Simulation summary

PBEsol gives MgRh2NiC (P4/mmm) a lowest zone-center optical phonon frequency (negative if imaginary) of 114.9 cm^-1. r2SCAN predicts that In2Ga3AsSb4 (R3m) has a lowest zone-center optical phonon frequency (negative if imaginary) of 30.08 cm^-1, an average lattice thermal conductivity at 300 K of 13.91 W m⁻¹ K⁻¹, a phonon thermal conductivity κph in the plane normal to c at 300 K of 15.57 W m⁻¹ K⁻¹ and a directionally averaged lattice thermal conductivity at 300 K without isotope scattering of 14.05 W m⁻¹ K⁻¹. r2SCAN predicts that Rb2Cu2OSe (Amm2) has a lowest zone-center optical phonon frequency (negative if imaginary) of -28.90 cm^-1, a mean electronic dielectric constant ε∞ of 3.858 and an orientationally averaged refractive index in the long-wavelength limit of 1.964. MACE-MPA-0 (machine-learned potential) predicts that YInSTe (R3m) has a lowest zone-center optical phonon frequency (negative if imaginary) of 52.52 cm^-1. HSE06 gives Ir2PdZn3 (Cmmm) a lowest zone-center optical phonon frequency (negative if imaginary) of 55.02 cm^-1. PBEsol predicts that Sn3Si7 (I-4m2) has a lowest zone-center optical phonon frequency (negative if imaginary) of 30.11 cm^-1. PBEsol predicts that HfTaIr4Zn2 (P4/mmm) has a lowest zone-center optical phonon frequency (negative if imaginary) of 92.65 cm^-1, an ab-plane electron-phonon resistivity at 300 K of 19.46 μΩ cm, a phonon-limited resistivity along the c axis at 300 K of 3.732 μΩ cm, an electron-phonon coupling constant λ of 0.217 and an electron mean free path λ (300 K) of 16.30 nm. PBEsol predicts that Zn4SeS2Te (I-4) (+2% equibiaxial strain in (100)) has a lowest zone-center optical phonon frequency (negative if imaginary) of 70.71 cm^-1, a mean electronic dielectric constant ε∞ of 7.312 and an orientationally averaged refractive index in the long-wavelength limit of 2.704. PBEsol gives ReIr5 (Cmmm) (+1.5% equibiaxial strain in (001)) a lowest zone-center optical phonon frequency (negative if imaginary) of 99.50 cm^-1. PBEsol predicts that PtCuGa2 (I-4m2) has a lowest zone-center optical phonon frequency (negative if imaginary) of 98.71 cm^-1. HSE12s gives MoRu3Al2 (P4/mmm) (in the MoRu3Si2 lattice) a lowest zone-center optical phonon frequency (negative if imaginary) of 137.0 cm^-1. HSE06 predicts that PdCuGa2 (P4/mmm) has a lowest zone-center optical phonon frequency (negative if imaginary) of 66.79 cm^-1. r2SCAN gives Cs2VOF5 (I4mm) a lowest zone-center optical phonon frequency (negative if imaginary) of 61.25 cm^-1, a mean electronic dielectric constant ε∞ of 2.271, an orientationally averaged refractive index in the long-wavelength limit of 1.507 and a double refraction (ne − no) of 0.030. HSE12s predicts that NiRhAl2 (Fm-3m) has a lowest zone-center optical phonon frequency (negative if imaginary) of 164.4 cm^-1. PET-OMat-S (machine-learned potential) predicts that V3Zn6Al2Ga (C2/m) (-0.75% equibiaxial strain in (001)) has a lowest zone-center optical phonon frequency (negative if imaginary) of 113.3 cm^-1. PBEsol predicts that SnGe5 (P63mc) (remark: metallic, and in good metals electrons carry most of the heat; the lattice part leaves out scattering by electrons, so may be too high) has a lowest zone-center optical phonon frequency (negative if imaginary) of 31.45 cm^-1, an average lattice thermal conductivity at 300 K of 20.18 W m⁻¹ K⁻¹, a phonon thermal conductivity κph in the plane normal to c at 300 K of 23.43 W m⁻¹ K⁻¹, a lattice thermal conductivity κL along c at 300 K of 13.70 W m⁻¹ K⁻¹ and a directionally averaged lattice thermal conductivity at 300 K without isotope scattering of 22.01 W m⁻¹ K⁻¹. PET-OMAD-S (machine-learned potential) gives Ta2Co (I4/mcm) (-3% equibiaxial strain in (001)) a lowest zone-center optical phonon frequency (negative if imaginary) of 101.3 cm^-1. PBEsol gives FeCo2AlC (P4/mmm) (+1% equibiaxial strain in (100)) a lowest zone-center optical phonon frequency (negative if imaginary) of 173.7 cm^-1. PBEsol gives Si2CN4 (Aea2) (-2.4% strain applied along the [100] axis) a lowest zone-center optical phonon frequency (negative if imaginary) of 93.45 cm^-1. PET-OMAD-S (machine-learned potential) predicts that Nb4Mo (I4/m) has a lowest zone-center optical phonon frequency (negative if imaginary) of 135.7 cm^-1. r2SCAN+D3(BJ) predicts that HfSnSe2Te2 (C2/m) (+1% biaxial strain in the (100) plane) (remark: doubtful: it relaxed to a cell whose proportions differ from the given one's by over 8%) has a lowest zone-center optical phonon frequency (negative if imaginary) of 31.86 cm^-1. r2SCAN+D3(BJ) predicts that vanadium diselenide (R3m) (external pressure of 2 GPa) has a lowest zone-center optical phonon frequency (negative if imaginary) of 134.5 cm^-1. PBEsol predicts that LiBa4CuC2O10 (I-42m) has a lowest zone-center optical phonon frequency (negative if imaginary) of 56.85 cm^-1. PET-MAD-S 1.6 (machine-learned potential) predicts that Pd7In (I4/mmm) has a lowest zone-center optical phonon frequency (negative if imaginary) of 91.83 cm^-1.